At the r2SCAN+rVV10 level, a (0 0 1)-oriented surface of orthorhombic CrNCl (Pmmn) shows an electron work function of 6.76 eV. At the r²SCAN level, a (1 0 0)-oriented surface of cubic Sc6Rh8Ir8Ge7 (Fm-3m) shows an electron work function of 4.60 eV.